DFT results

Calculations on trigonal AuPdSn₂ in P3̄m1, #164 with DFT (PBEsol) yield a formation energy of -0.4 eV/atom.

Calculations on ScAuGe in P63mc with r2SCAN meta-GGA yield a formation energy of -0.8 eV/atom.

With DFT (PBEsol), we obtain for tetragonal ZrOSe in I4̄m2, #119 a formation energy of -1.7 eV/atom.

Calculations on orthorhombic HfTi₂SnO₈ in Imm2, #44 with SevenNet-0 (machine-learned potential) yield a formation energy of -2.8 eV/atom.

With DFT (PBE), we obtain for trigonal MgCdZnS₃ in P3m1, #156 a formation energy of -0.9 eV/atom.

With DFT (PBE), we obtain for orthorhombic MnNi₃C₃ in Pnma, #62 a formation energy of 0.4 eV/atom.

Calculations on cubic BiFeTe₃ in Pm3̄m, #221 with PET-OMat-S (machine-learned potential) yield a formation energy of 0.3 eV/atom.

With PET-OMat-S (machine-learned potential), we obtain for monoclinic Fe₃CoPt₃ in Cm, #8 a formation energy of -0.1 eV/atom.